Computed values

Cu₂GaAlO₄(101̄0) slab [No. 164], 7.6 Å slab by DFT-PBEsol => ionization potential (IP) 4.98 eV